DFT results

formula; space group; case; functional; remark; result
Pd5Ag2; C2/c; (110)-oriented surface, 9.0 Å thick film; vdW-DF3-opt1; -; density of states within about 0.2 eV of the Fermi level 1.481 states/eV per atom
FeCo2B; -; (010) film, about 10 Å thick, with Ni for the outermost Co; DFT (PBEsol); -; "density of states within about 0.2 eV of the Fermi level 0.954 states/eV per atom; spin polarisation near the Fermi level -49.99 %; largest spin moment on one atom 2.306 μB"
Co4PdNi; Amm2; (010)-oriented surface, 5.1 Å thick film; HSE06 hybrid DFT; doubtful: the run may have ended in a false, metastable or unconverged electronic or spin state; "density of states within about 0.2 eV of the Fermi level 0.183 states/eV per atom; spin polarisation near the Fermi level 16.34 %; largest spin moment on one atom 2.279 μB"
SrNi2Ge; R-3m; -; r2SCAN meta-GGA; -; "density of states within about 0.2 eV of the Fermi level 0.600 states/eV per atom; mean Fermi velocity 5.066 10⁵ m/s"
Ir7Rh3; C2/m; (010) surface, 7.6 Å film; r2SCAN meta-GGA; -; density of states within about 0.2 eV of the Fermi level 1.542 states/eV per atom
VCr; Cmmm; (010)-oriented surface, 4.1 Å thick film; r2SCAN meta-GGA; -; density of states within about 0.2 eV of the Fermi level 1.550 states/eV per atom
CrNi5; P4/mmm; -; DFT-LDA; -; "density of states within about 0.2 eV of the Fermi level 2.075 states/eV per atom; largest spin moment on one atom 0.000 μB"
GeSeTe; P21/m; -; OFR2; -; density of states within about 0.2 eV of the Fermi level 0.048 states/eV per atom
Mg2Rh3In; P4/mmm; (101)-oriented surface, 11.9 Å thick film; MS1; -; density of states within about 0.2 eV of the Fermi level 0.474 states/eV per atom
WVS4; Pmma; ultrathin sheet, 2-layer-thick film; r2SCAN meta-GGA; -; density of states within about 0.2 eV of the Fermi level 0.448 states/eV per atom
MnPt3Cu; Cmcm; (110)-oriented surface, 7.6 Å thick film; HSE06 hybrid DFT; not the ground state; "density of states within about 0.2 eV of the Fermi level 0.344 states/eV per atom; spin polarisation near the Fermi level 4.31 %; largest spin moment on one atom 4.498 μB"
Sc2RuZn2; I4/mmm; (101)-oriented surface, 6.3 Å thick film; r2SCAN meta-GGA; -; density of states within about 0.2 eV of the Fermi level 0.700 states/eV per atom